Re replacing W (ReW) in tungsten digermanide in I4/mmm (1 in 9) was studied in LDA, where its electronic DOS in a window of about ±0.4 eV centered on the Fermi energy equals 0.265 states/eV per atom. Within r2SCAN+SOC, Zr replacing Ti (ZrTi) in TiRuAl₅ in P4/mmm (1 in 4) is found to have an electronic DOS in a window of about ±0.4 eV centered on the Fermi energy of 0.380 states/eV per atom. Within optPBE-vdW, Sc substituting for Hf in HfTaV2Ge2 in P4mm (1 in 4) is found to have an electronic DOS in a window of about ±0.4 eV centered on the Fermi energy of 0.490 states/eV per atom. Within PBEsol, a neutral Ru-on-Ti antisite in TiRuIrSn in I-4m2 (32-atom cell) is found to have an electronic DOS in a window of about ±0.4 eV centered on the Fermi energy of 0.439 states/eV per atom. Sc₃Pt₂Ga in Immm was studied in GAM, where its electronic DOS in a window of about ±0.4 eV centered on the Fermi energy equals 0.615 states/eV per atom. Within PBEsol, a neutral Si-on-Bi antisite in Sc5Si2Bi in Fmmm (32-atom cell) is found to have an electronic DOS in a window of about ±0.4 eV centered on the Fermi energy of 1.205 states/eV per atom. CrTiTaC₃ in Cm was studied in LDA, where its electronic DOS in a window of about ±0.4 eV centered on the Fermi energy equals 0.391 states/eV per atom, its spin polarisation of the electronic states near the Fermi level equals 1.42 % and its largest local magnetic moment (spin contribution) equals 0.945 Bohr magnetons. A neutral Se-on-Co antisite defect (SeCo) in MnCo₃Se₄ in P-43m (32-atom cell) was studied in MS-B86bl, where its electronic DOS in a window of about ±0.4 eV centered on the Fermi energy equals 0.705 states/eV per atom, its spin polarisation of the electronic states near the Fermi level equals 6.51 %, its total magnetic moment per cell equals 41.04 Bohr magnetons and its largest local magnetic moment (spin contribution) equals 3.943 Bohr magnetons. Se substituting for S (site 2 of 3) in Ag2GeSbS4 in Pmn21 (1 in 16) was studied in r2SCAN (remark: doubtful: the cells may differ in a second way, such as a distortion that only some of them made, so their differences needn't come from the stated change), where its electronic DOS in a window of about ±0.4 eV centered on the Fermi energy equals 0.122 states/eV per atom. Within PBEsol, Be substituting for Pt in orthorhombic PtSi in Pnma (1 in 16) is found to have an electronic DOS in a window of about ±0.4 eV centered on the Fermi energy of 0.247 states/eV per atom. Within HSE03, P replacing Se (PSe) (site 2 of 5) in Hf₅S₃Se₅Te₂ in P3m1 (1 in 15) is found to have an electronic DOS in a window of about ±0.4 eV centered on the Fermi energy of 0.090 states/eV per atom. Within HSE06, a neutral La-on-Rh antisite defect (LaRh) in La₂Rh₃Ge in R-3m (24-atom cell) is found to have an electronic DOS in a window of about ±0.4 eV centered on the Fermi energy of 0.432 states/eV per atom. Sr₂TiPd₃As₄ in P-4m2 was studied in optB86b-vdW, where its electronic DOS in a window of about ±0.4 eV centered on the Fermi energy equals 0.484 states/eV per atom. Within SOGGA, Hf2TiSnTe6S2 in P2/m is found to have an electronic DOS in a window of about ±0.4 eV centered on the Fermi energy of 0.382 states/eV per atom. Within r2SCAN+D3(BJ)+SOC, Sr₁₀Si₁₀O in C2/m is found to have an electronic DOS in a window of about ±0.4 eV centered on the Fermi energy of 0.283 states/eV per atom. Cd replacing Mg (CdMg) in Mg₂LaZn₃ in P6/mmm (1 in 12) was studied in r2SCAN+SOC, where its electronic DOS in a window of about ±0.4 eV centered on the Fermi energy equals 0.401 states/eV per atom.